Computed values

crystal	symmetry	system	method	calculated energy gap between occupied and unoccupied states [eV]
Li7TaO6	R3	Sn substituting for Li (site 1 of 3), 1 in 14	mBJ	2.158